DFT results

We ran PET-OMat-S (machine-learned potential) on a neutral Bi vacancy (VBi) in BiTl2LaSe4 (No. 10) (32-atom supercell, referenced to the pure elements) and found that its energy of formation is 2.76 eV.